According to WC, TiCoPtAl (F-43m, cubic) has an average DOS within approximately ±0.2 eV of the Fermi level of 0.745 states/eV per atom, an average band velocity magnitude at E<sub>F</sub> of 2.176 10⁵ m/s, a spin polarization near E<sub>F</sub> of -11.22 % and a largest local magnetic moment (spin contribution) of 1.308 μB.